Calculations on GeSiO3 in P2/c with DFT-r2SCAN yield a bulk modulus of 47 GPa.

Calculations on MgMn2B2 in I4/mmm with DFT-r2SCAN (remark: doubtful: it relaxed to a cell whose proportions differ from the given one's by over 8%) yield a bulk modulus of 165 GPa.

Calculations on YScCu2O4 in P-3m1 with DFT-PBEsol yield a bulk modulus of 136 GPa.

Calculations on ordered Hg0.25Zn0.75Se0.75Te0.25 in R3m with Stillinger-Weber (force field) yield a bulk modulus of 66 GPa.

With PET-OMat-S (machine-learned potential), we obtain for Zr6Mo in R-3 a bulk modulus of 88 GPa.

Calculations on AuGa in Pnma with DFT-r2SCAN yield a bulk modulus of 101 GPa.

Calculations on Nb2V2Si3 in C2/m with DFT-PBEsol yield a bulk modulus of 191 GPa.

Calculations on TiTa2W8 in C2/m with DFT-r2SCAN yield a bulk modulus of 273 GPa.